Simulation summary

| formula | symmetry | case | theory | remark | substitution energy [eV] |
|---|---|---|---|---|---|
| MnCo3PtNi3 | Pmm2 | Fe substituting for Pt, 1 in 4 | r2SCAN | - | 0.04 |
| Hf<sub>2</sub>TiN<sub>3</sub> | #11 | oxygen on the nitrogen site (next to 5 Hf and 1 Ti), 1-in-12 replacement | r2SCAN | - | -1.07 |
| Ta2AlC MAX phase | P63/mmc | Li substituting for Ta, 1 in 16 | r2SCAN | doubtful | 1.51 |
| ZnCr2SnO6 | R3 | F substituting for O (site 2 of 2), 1 in 24 | LDA | doubtful: it includes the strain energy of another functional's geometry | 0.88 |
| Sr3Au9Ag2 | C2/m | Ni substituting for Au (8-fold site), 1 in 18 | PBEsol | - | 0.71 |
| In2Ga2AlN5 | Cm | Si substituting for N (next to 2 Ga and 2 In), 1 in 25 | PET-OMat-S (machine-learned potential) | - | 4.32 |
| Hf<sub>3</sub>Co<sub>4</sub>Ge<sub>4</sub> | #12 | titanium on the hafnium site (6-fold site), 1-in-9 replacement | r2SCAN | - | 0.41 |
| Mg<sub>2</sub>RhNiSb<sub>2</sub> | #15 | silicon on the antimony site, 1-in-8 replacement | HSE06 | - | 0.26 |
| V<sub>2</sub>AlC MAX phase | - | zirconium on the vanadium site, 1-in-16 replacement | MACE-MPA-0 (machine-learned potential) | - | 0.38 |
| AgIBr<sub>2</sub> | #12 | mercury on the silver site, 1-in-8 replacement | HSE06 | doubtful | 0.71 |
| IrAl<sub>2</sub>O<sub>6</sub> | #136 | mercury on the aluminum site, 1-in-8 replacement | OFR2 | doubtful: it includes the strain energy of another functional's geometry | 8.77 |
| cubic SrTiO<sub>3</sub> | #221 | lanthanum on the strontium site, 1-in-8 replacement | rSCAN | doubtful: it includes the strain energy of another functional's geometry | -1.13 |
| Pt2Te3 | C2/m | Ga substituting for Pt (next to 3 Pt and 3 Te), 1 in 12 | HSE06 | - | 1.06 |
| SrRuTeO<sub>6</sub> | #149 | nitrogen on the oxygen site, 1-in-18 replacement | r2SCAN | - | 3.40 |
| Ba<sub>2</sub>Au<sub>4</sub>Ga<sub>3</sub>Sb | #115 | germanium on the antimony site, 1-in-4 replacement | PET-MAD-S 1.6 (machine-learned potential) | - | 0.31 |
| Zr3S5Se | P1 | Te substituting for Se, 1 in 4 | LDA | doubtful: it includes the strain energy of another functional's geometry | 0.81 |
| Na<sub>2</sub>ScO<sub>6</sub>I | #148 | tellurium on the iodine site, 1-in-4 replacement | r2SCAN | - | -1.39 |
| Sc<sub>3</sub>S<sub>4</sub> | #2 | bromine on the sulfur site (5-fold site), 1-in-16 replacement | rMS-RPBEl | doubtful: it includes the strain energy of another functional's geometry | 1.59 |
| baddeleyite-type TiO2 | P21/c | Fe substituting for Ti, 1 in 16 | HSE06 | - | 6.67 |
| Ag<sub>3</sub>PSe<sub>4</sub> | #31 | gold on the phosphorus site, 1-in-4 replacement | PBEsol | - | 1.62 |
| PdNb<sub>2</sub>S<sub>6</sub> | #12 | tellurium on the sulfur site (site 2 of 3), 1-in-18 replacement | r2SCAN+D3(BJ) | - | 1.11 |
| Ca<sub>3</sub>La<sub>3</sub>Pd<sub>4</sub> | #5 | lithium on the palladium site (site 1 of 3), 1-in-12 replacement | AM05 | doubtful: it includes the strain energy of another functional's geometry | 1.78 |
| D022 TaPd3 | I4/mmm | Lu substituting for Pd (site 1 of 2), 1 in 27 | PBEsol | - | 1.21 |
| Sr<sub>2</sub>VN<sub>3</sub> | #15 | tantalum on the vanadium site, 1-in-4 replacement | r2SCAN | - | 0.15 |
| β-GaS | - | antimony on the sulfur site, 1-in-16 replacement | r2SCAN+D3(BJ)-ATM | - | 2.98 |
| A15 Cr<sub>3</sub>Rh | - | nickel on the rhodium site, 1-in-8 replacement | PBEsol | - | -0.05 |
| MgC<sub>2</sub> | #136 | selenium on the magnesium site, 1-in-16 replacement | PET-OMat-S (machine-learned potential) | - | 4.55 |
| MoPt9In2 | P4/mmm | Cu substituting for Pt (site 3 of 4), 1 in 18 | OFR2 | doubtful: it includes the strain energy of another functional's geometry | 0.29 |
| Cu2CdGeS3Se | Cm | Na substituting for Cd, 1 in 4 | HSE06 | doubtful: it includes the strain energy of another functional's geometry | 0.20 |
| MgHf<sub>2</sub>Ga<sub>9</sub> | #123 | tantalum on the hafnium site, 1-in-8 replacement | r2SCAN+SOC | doubtful: it includes the strain energy of another functional's geometry | 1.36 |
| ZrVI6 | P-31m | Te substituting for I, 1 in 18 | r2SCAN | not the ground state; doubtful: it includes the strain energy of another functional's geometry | 1.41 |
| HfFe<sub>5</sub> | #216 | nickel on the iron site (16-fold site), 1-in-20 replacement | r2SCAN | - | 0.67 |